Q: What does PBEsol on r2SCAN geometries give for calcium impurity atoms dissolved in HfB2 (hafnium diboride) (P6/mmm) (element-rich limits at μ_i = μ_i(pure element) or where a vacancy formation energy reaches zero, other compounds neglected) (remark: the same calculation in r2SCAN missed its lab check; may not be converged with the cell's size; this route is in doubt)?
A: The Q (V_Hf mechanism, equilibrium, Hf-rich, from the most stable site) is 11.80 eV and the equilibrium activation energy for diffusion by the Hf vacancy mechanism, relative to its most stable site (B-rich limit) is 8.56 eV.